Bi_5 on Ru(0001) with every fcc hollow filled by H, energetically preferred 3D or upright adsorption geometry | r²SCAN+rVV10 | shortest Bi-Bi internuclear distance in the cluster: 3.06 Å | closest contact with a surface H atom: 2.68 Å | net Bader charge of the cluster: 1.08 e | cluster-projected net spin moment, Hirshfeld scheme: 0.0 μ_B | cluster–support adhesion energy, E_adh (gas-phase cluster fixed in the adsorbed geometry as reference, positive for binding): 4.59 eV